DFT results

* H-terminated diamond(001)-(2×1), neutral Ge atom on C's site, 1.01 nm² cell: r²SCAN+rVV10 mean length of the Ge atom's bonds to the host (in the top atomic layer) 1.93 Å, mean length of the Ge atom's bonds to the host (in the second atomic layer) 1.86 Å, mean length of the Ge atom's bonds to the host (in the third atomic layer (between the dimer rows)) 1.81 Å, mean length of the Ge atom's bonds to the host (in the fourth atomic layer (between the dimer rows)) 1.80 Å, mean length of the Ge atom's bonds to the host (in the fourth atomic layer (under a dimer row)) 1.75 Å, mean length of the Ge atom's bonds to the host (in the sixth atomic layer) 1.77 Å